Simulation summary

| Compound | Space group | Case | Functional | Remark | Result |
|---|---|---|---|---|---|
| SrGa2Te4 | I422 | electrons | r2SCAN with spin–orbit coupling | The undoped crystal's own electrons and holes change the coefficient by 10 μV/K or more up to 10¹⁸ per cm³ at 600 K and up to 10¹⁹ at 900 K, and the second set's often at heavier doping and lower temperature too. Those values hang on the gap, and on giving electrons and holes the same relaxation time. r2SCAN usually makes a gap too narrow. HSE06 gives these bands a gap of 0.71 eV | 600 K Seebeck coefficient when doped to 1e+18 carriers per cubic centimeter -321 μV K⁻¹; 600 K Seebeck coefficient when doped to 1e+19 carriers per cubic centimeter -201 μV K⁻¹; 600 K Seebeck coefficient when doped to 1e+20 carriers per cubic centimeter -65 μV K⁻¹ |
| LaY3(BO3)4 | #155 | hole-type charge carriers | HSE06 with spin–orbit coupling | - | 600 K Seebeck coefficient when doped to 1e+18 carriers per cubic centimeter 697 μV K⁻¹; 600 K Seebeck coefficient when doped to 1e+19 carriers per cubic centimeter 500 μV K⁻¹; 600 K Seebeck coefficient when doped to 1e+20 carriers per cubic centimeter 306 μV K⁻¹; 600 K Seebeck coefficient when doped to 1e+21 carriers per cubic centimeter 144 μV K⁻¹ |
| ScNbPt2Sn2 | Pmn21 | holes | HSE06 with spin–orbit coupling | - | 600 K Seebeck coefficient when doped to 1e+18 carriers per cubic centimeter 607 μV K⁻¹; 600 K Seebeck coefficient when doped to 1e+19 carriers per cubic centimeter 410 μV K⁻¹; 600 K Seebeck coefficient when doped to 1e+20 carriers per cubic centimeter 214 μV K⁻¹; 600 K Seebeck coefficient when doped to 1e+21 carriers per cubic centimeter 60 μV K⁻¹ |
| bismuth diselenide | #12 | hole-type charge carriers | r2SCAN with spin–orbit coupling | The undoped crystal's own electrons and holes change the coefficient by 10 μV/K or more up to 10¹⁸ per cm³ at 600 K and up to 10¹⁹ at 900 K, and the second set's often at heavier doping and lower temperature too. Those values hang on the gap, and on giving electrons and holes the same relaxation time. r2SCAN usually makes a gap too narrow. HSE06 gives these bands a gap of 0.70 eV | 600 K Seebeck coefficient when doped to 1e+18 carriers per cubic centimeter 490 μV K⁻¹; 600 K Seebeck coefficient when doped to 1e+19 carriers per cubic centimeter 369 μV K⁻¹; 600 K Seebeck coefficient when doped to 1e+20 carriers per cubic centimeter 195 μV K⁻¹; 600 K Seebeck coefficient when doped to 1e+21 carriers per cubic centimeter 84 μV K⁻¹ |
| glaserite-type K3LuV2O8 | - | hole-type charge carriers | r2SCAN with spin–orbit coupling | The holes are so heavy that they may hop rather than move in bands, which the calculation assumes | 600 K Seebeck coefficient when doped to 1e+18 carriers per cubic centimeter 860 μV K⁻¹; 600 K Seebeck coefficient when doped to 1e+19 carriers per cubic centimeter 662 μV K⁻¹; 600 K Seebeck coefficient when doped to 1e+20 carriers per cubic centimeter 464 μV K⁻¹; 600 K Seebeck coefficient when doped to 1e+21 carriers per cubic centimeter 267 μV K⁻¹ |
| mixed-valence perovskite CsAuI3 | - | mobile electrons | r2SCAN with spin–orbit coupling | The undoped crystal's own electrons and holes change the coefficient by 10 μV/K or more up to 10¹⁸ per cm³ at 600 K and up to 10¹⁹ at 900 K, and the second set's often at heavier doping and lower temperature too. Those values hang on the gap, and on giving electrons and holes the same relaxation time. r2SCAN usually makes a gap too narrow. HSE06 gives these bands a gap of 0.73 eV | 600 K Seebeck coefficient when doped to 1e+18 carriers per cubic centimeter -296 μV K⁻¹; 600 K Seebeck coefficient when doped to 1e+19 carriers per cubic centimeter -362 μV K⁻¹; 600 K Seebeck coefficient when doped to 1e+20 carriers per cubic centimeter -175 μV K⁻¹; 600 K Seebeck coefficient when doped to 1e+21 carriers per cubic centimeter -44 μV K⁻¹ |
| ScSe2 | #12 | mobile electrons | HSE06 with spin–orbit coupling | - | 600 K Seebeck coefficient when doped to 1e+18 carriers per cubic centimeter -565 μV K⁻¹; 600 K Seebeck coefficient when doped to 1e+19 carriers per cubic centimeter -368 μV K⁻¹; 600 K Seebeck coefficient when doped to 1e+20 carriers per cubic centimeter -184 μV K⁻¹; 600 K Seebeck coefficient when doped to 1e+21 carriers per cubic centimeter -59 μV K⁻¹ |
| Sc2O2Se | P63/mmc | electrons | r2SCAN with spin–orbit coupling | - | 600 K Seebeck coefficient when doped to 1e+18 carriers per cubic centimeter -616 μV K⁻¹; 600 K Seebeck coefficient when doped to 1e+19 carriers per cubic centimeter -418 μV K⁻¹; 600 K Seebeck coefficient when doped to 1e+20 carriers per cubic centimeter -226 μV K⁻¹; 600 K Seebeck coefficient when doped to 1e+21 carriers per cubic centimeter -76 μV K⁻¹ |
| Sr4MgRe2O12 | #166 | hole-type charge carriers | r2SCAN with spin–orbit coupling | - | 600 K Seebeck coefficient when doped to 1e+18 carriers per cubic centimeter 824 μV K⁻¹; 600 K Seebeck coefficient when doped to 1e+19 carriers per cubic centimeter 626 μV K⁻¹; 600 K Seebeck coefficient when doped to 1e+20 carriers per cubic centimeter 427 μV K⁻¹; 600 K Seebeck coefficient when doped to 1e+21 carriers per cubic centimeter 230 μV K⁻¹ |
| K2NaInP2 | #72 | hole-type charge carriers | HSE06 with spin–orbit coupling | - | 600 K Seebeck coefficient when doped to 1e+18 carriers per cubic centimeter 698 μV K⁻¹; 600 K Seebeck coefficient when doped to 1e+19 carriers per cubic centimeter 500 μV K⁻¹; 600 K Seebeck coefficient when doped to 1e+20 carriers per cubic centimeter 305 μV K⁻¹; 600 K Seebeck coefficient when doped to 1e+21 carriers per cubic centimeter 134 μV K⁻¹ |
| Ge3Si13 | P1 | electrons | r2SCAN with spin–orbit coupling | The undoped crystal's own electrons and holes change the coefficient by 10 μV/K or more up to 10¹⁹ per cm³ at 900 K, and the second set's often at heavier doping and lower temperature too. Those values hang on the gap, and on giving electrons and holes the same relaxation time. r2SCAN usually makes a gap too narrow. HSE06 gives these bands a gap of 1.07 eV | 600 K Seebeck coefficient when doped to 1e+18 carriers per cubic centimeter -588 μV K⁻¹; 600 K Seebeck coefficient when doped to 1e+19 carriers per cubic centimeter -395 μV K⁻¹; 600 K Seebeck coefficient when doped to 1e+20 carriers per cubic centimeter -206 μV K⁻¹; 600 K Seebeck coefficient when doped to 1e+21 carriers per cubic centimeter -71 μV K⁻¹ |
| alpha-As2Te3 | C2/m | electrons | r2SCAN with spin–orbit coupling | The undoped crystal's own electrons and holes change the coefficient by 10 μV/K or more up to 10¹⁸ per cm³ at 600 K and up to 10¹⁹ at 900 K, and the second set's often at heavier doping and lower temperature too. Those values hang on the gap, and on giving electrons and holes the same relaxation time. r2SCAN usually makes a gap too narrow. HSE06 gives these bands a gap of 0.58 eV | 600 K Seebeck coefficient when doped to 1e+18 carriers per cubic centimeter -297 μV K⁻¹; 600 K Seebeck coefficient when doped to 1e+19 carriers per cubic centimeter -334 μV K⁻¹; 600 K Seebeck coefficient when doped to 1e+20 carriers per cubic centimeter -176 μV K⁻¹; 600 K Seebeck coefficient when doped to 1e+21 carriers per cubic centimeter -71 μV K⁻¹ |